{"formula": "amorphous InGaZnO4 with 6.9 OH per nm²", "case": "band of the bend of OH bonded to Ga and In (the higher in wavenumber of 2 such; one mode per cell) at the reacting site before the step O-AlCl2* + H2O → O-AlCl(OH)* + HCl (earlier: AlCl3 monomer binds at O-H and loses Cl as HCl), 1.2 nm² cell", "xc": "PBEsol", "remark": "such values missed their lab check in r2SCAN+rVV10; one small patch, and a learned potential made the glass", "harmonic normal-mode frequency [cm-1]": 1088}
{"formula": "Si(100)-(2×1) with 0.5 ML NH2 and 0.5 ML H (one of each on every dimer, NH2 all on one side of the row)", "case": "band of the scissor of NH2 bonded to Hf and Si (one mode per cell) at the reacting site after the step N-H* + Hf(NEtMe)4 → N-Hf(NEtMe)3* + HNEtMe, 1.2 nm² supercell", "xc": "PBEsol", "remark": "the product may have lower forms", "harmonic normal-mode frequency [cm-1]": 1496}
{"formula": "wurtzite gallium nitride", "sg": "No. 186", "case": "As–B defect pair (As_N–B_Ga), charge +1, Cs symmetry, local vibrational mode: the highest of 7", "xc": "HSE06 at r²SCAN's lattice", "mode frequency (harmonic) [cm-1]": 857}
{"formula": "2H-molybdenum disulphide", "case": "C–N defect pair (C_S–N_S), 2H polytype, at the measured lattice, charge -1, C3v symmetry, local vibrational mode: the highest of 4, 2-fold degenerate", "xc": "RPBE", "mode frequency (harmonic) [cm-1]": 718}
{"formula": "α-cristobalite SiO2(101) with 4.9 single silanols per nm²", "case": "band of the rock of CH3 bonded to Al (the lower in wavenumber of 2 such; 2 modes per cell) at the reacting site after the step Hf-O-H* + AlMe3 → Hf-O-AlMe2* + CH4 (earlier: HfCl4 binds at O-H and loses Cl as HCl, then H2O replaces the grafted group's Cl with OH, releasing HCl (three times)), 1.6 nm² cell", "xc": "PBEsol", "remark": "such values missed their lab check in r2SCAN+rVV10; the product may have lower forms", "ω_harm (intensity-weighted mean) [cm-1]": 596}
{"formula": "bare Mo(110)", "case": "band of the antisymmetric deformation of CH3 bonded to Al and Mo (the lower in wavenumber of 2 such; one mode per cell) at the reacting site after the step AlMe3 → AlMe2* + Me*, 1.1 nm² cell", "xc": "PBEsol", "remark": "such values missed their lab check in r2SCAN+rVV10; the product may have lower forms", "harmonic normal-mode frequency [cm-1]": 1228}
{"formula": "cubic boron arsenide", "sg": "No. 216", "case": "C–C defect pair (C_As–C_As), charge 0, Cs symmetry, local vibrational mode: the 2nd highest of 12 found about its light atoms", "xc": "r2SCAN", "remark": "the structure may be metastable in r2SCAN; a nearby empty level may soften the modes too much; further local modes may be missing", "mode frequency (harmonic) [cm-1]": 888, "ω_harm (64-site cell, 1 k-point) [cm-1]": 883, "ω_harm (both defect ¹²C → ¹³C) [cm-1]": 867, "harmonic vibrational wavenumber after ¹¹B → ¹⁰B isotope substitution at a site 1.63 Å from the C of the defect [cm-1]": 898}
{"formula": "hydroxyl-terminated monoclinic HfO2(-111) with 2.3 terminal and 2.3 bridged OH per nm²", "case": "band of the W-O stretch of O bonded to three Hf and W (mixed with the symmetric Hf-O stretch of O bonded to three Hf and W; one mode per cell) at the reacting site after the step O-H* + WF6 → O-WF5* + HF, 1.3 nm² supercell", "xc": "r²SCAN+rVV10", "remark": "such values missed their lab check in r2SCAN+rVV10; other bonds also changed, which the equation doesn't show; the product may have lower forms", "harmonic normal-mode frequency [cm-1]": 621, "harmonic wavenumber ν̃ of the deuterated analogue (D instead of H) [cm-1]": 621}
{"formula": "Rh(111) (clean)", "case": "band of the bend of CH bonded to two C and Rh (mixed with the C-C stretch of CH bonded to two C and Rh; the 4th highest in wavenumber of 6 such; one mode per cell) at the reacting site after the step RuCp2 → Ru(C5H5)* + C5H5*, 1.0 nm² supercell", "xc": "r²SCAN+rVV10", "remark": "such values missed their lab check in r2SCAN+rVV10; the product may have lower forms", "harmonic normal-mode frequency [cm-1]": 959, "harmonic wavenumber ν̃ of the deuterated analogue (D instead of H) [cm-1]": 749}
{"formula": "argutite (germania)", "case": "Si–H defect pair (Si_Ge–H_i), charge +1, Cs symmetry, local vibrational mode: the 2nd highest of 4, a bend or wag of H across its bond to O", "xc": "r2SCAN", "mode frequency (harmonic) [cm-1]": 1255, "harmonic wavenumber with deuterium substituted for the hydrogen atom of the defect [cm-1]": 920}
{"formula": "diamond-cubic Ge", "sg": "Fd-3m", "case": "Al on Ge's site next to interstitial H, at the measured lattice, charge 0, Cs symmetry, local vibrational mode: the 3rd highest of 5", "xc": "PBEsol", "remark": "the cell may be too small", "ω_harm (64-site cell, 1 k-point) [cm-1]": 402}
{"formula": "zinc-blende indium phosphide", "case": "O–P defect pair (O_P–P_In), charge +3, C3v symmetry, local vibrational mode: the 5th highest of 5 found about its light atoms, 2-fold degenerate, in a phonon gap", "xc": "r2SCAN", "remark": "its lab check passed, but had no case like this", "mode frequency (harmonic) [cm-1]": 245, "¹⁸O-labelled mode wavenumber in the harmonic approximation (label replacing the ¹⁶O of the defect) [cm-1]": 242}
{"formula": "bare Ru(0001)", "case": "band of the skeletal bend at W bonded to five F and three Ru (mixed with the Ru-F stretch of F bonded to Ru and W; the lower in wavenumber of 2 such; one mode per cell) at the reacting site after the step WF6 → WF5* + F*, 1.0 nm² cell", "xc": "PBEsol", "remark": "such values missed their lab check in r2SCAN+rVV10; the product may have lower forms", "harmonic normal-mode frequency [cm-1]": 319}
{"formula": "β-Si3N4(0001) with 6.0 NH2 and 6.0 NH per nm²", "case": "band of the scissor of CH2 bonded to C and N (mixed with the antisymmetric deformation of CH3 bonded to C; the lower in wavenumber of 2 such; one mode per cell) at the reacting site before the step N-Hf(NH2)(NEtMe)2* + NH3 → N-Hf(NH2)2(NEtMe)* + HNEtMe (earlier: Hf(NEtMe)4 binds at N-H and loses NEtMe as HNEtMe, then NH3 replaces the grafted group's NEtMe with NH2, releasing HNEtMe), 1.5 nm² cell", "xc": "PBEsol", "remark": "such values missed their lab check in r2SCAN+rVV10", "harmonic normal-mode frequency [cm-1]": 1396}
{"formula": "B4 zinc oxide", "case": "Al–Mg defect pair (Al_Zn–Mg_Zn), charge +1, Cs symmetry, local vibrational mode: the 8th highest of 9, in a phonon gap", "xc": "r2SCAN", "remark": "its lab check passed, but had no case like this", "mode frequency (harmonic) [cm-1]": 302, "harmonic vibrational wavenumber after ²⁴Mg → ²⁶Mg substitution of the defect Mg atom [cm-1]": 301}
{"formula": "2H-WSe2", "sg": "P63/mmc", "case": "O on Se's site next to interstitial H, 2H polytype, at the measured lattice, charge 0, C3v symmetry, local vibrational mode: the 2nd highest of 4, a bend or wag of H across its bond to O, 2-fold degenerate", "xc": "PBEsol", "ω_harm (72-site cell, 1 k-point) [cm-1]": 741}
{"formula": "w-aluminum nitride", "case": "C atom occupying an Al lattice site, charge 0, Cs symmetry, local vibrational mode: the highest of 3", "xc": "HSE06 at r²SCAN's lattice", "mode frequency (harmonic) [cm-1]": 1020}
{"formula": "cubic yttria", "sg": "No. 206", "case": "Hf–N defect pair (Hf_Y–N_O), charge -1, C1 symmetry, local vibrational mode: the only one, mainly a stretch of Hf-N", "xc": "PBEsol at r²SCAN's lattice", "remark": "its lab check passed, but had no case like this", "mode frequency (harmonic) [cm-1]": 695}
{"formula": "4H-silicon carbide", "sg": "No. 186", "case": "Al–C defect pair (Al_Si–C_i), 4H polytype, charge +3, Cs symmetry, local vibrational mode: the 3rd highest of 7 found about its light atoms", "xc": "RPBE at r²SCAN's lattice", "remark": "further local modes may be missing; may lie within the host's longitudinal optical band", "mode frequency (harmonic) [cm-1]": 972}
{"formula": "zinc-blende gallium arsenide", "case": "Be–Sn defect pair (Be_Ga–Sn_Ga), charge 0, Cs symmetry, local vibrational mode: the 2nd highest of 3", "xc": "RPBE at r²SCAN's lattice", "ω_harm (64-site cell, 1 k-point) [cm-1]": 521}
{"formula": "bare Cu(100)", "case": "band of the rock of CH3 bonded to N (mixed with the antisymmetric N-C stretch of CH3 bonded to N; the 4th highest in wavenumber of 4 such; one mode per cell) at the reacting site after the step SiMe3(NMe2) → SiMe3* + NMe2*, 1.0 nm² cell", "xc": "r²SCAN+rVV10", "remark": "such values missed their lab check in r2SCAN+rVV10; the product may have lower forms", "harmonic normal-mode frequency [cm-1]": 1033, "harmonic wavenumber ν̃ of the deuterated analogue (D instead of H) [cm-1]": 807}
{"formula": "hydroxylated α-Al2O3(0001) surface with 15.3 bridging OH groups per nm²", "case": "band of the bend of OH bonded to three Al (the lower in wavenumber of 2 such; one mode per cell) at the reacting site after the step O-SiMe3* + Al2Me6 → O-Al2Me5* + SiMe4 (earlier: SiMe3(NMe2) binds at O-H and loses NMe2 as HNMe2), 1.4 nm² supercell", "xc": "rev-vdW-DF2", "remark": "such values missed their lab check in r2SCAN+rVV10; the product may have lower forms; less sure, as it couples to atoms that were held", "harmonic normal-mode frequency [cm-1]": 841}
{"formula": "3C-gallium phosphide", "case": "O–H defect pair (O_P–H_i), charge 0, C3v symmetry, local vibrational mode: the highest of 4, mainly a stretch of Ga-H", "xc": "HSE06 at r²SCAN's lattice", "remark": "the cell may be too small", "ω_harm (64-site cell, 1 k-point) [cm-1]": 2104}
{"formula": "HfZrO4", "sg": "Pc", "case": "Si on Hf's site next to interstitial O, polar orthorhombic phase, Hf and Zr in alternate (001) planes, charge +2, at a 4-fold site of O, C1 symmetry, local vibrational mode: the 2nd highest of 5", "xc": "r2SCAN", "remark": "its lab check passed, but had no case like this", "mode frequency (harmonic) [cm-1]": 926, "ω_harm (defect ²⁸Si → ³⁰Si) [cm-1]": 914, "harmonic vibrational frequency with ¹⁸O substituted for ¹⁶O at an O site 1.63 Å from the defect Si atom [cm-1]": 908}
{"formula": "zirconium silicate (ZrSiO4)", "sg": "No. 141", "case": "Y–H defect pair (Y_Zr–H_i), charge 0, C1 symmetry, local vibrational mode: the highest of 4, mainly a stretch of O-H", "xc": "PBEsol at r²SCAN's lattice", "remark": "the structure may be metastable in r2SCAN; rough, as the stretch pulls hard on its neighbours", "mode frequency (harmonic) [cm-1]": 2876}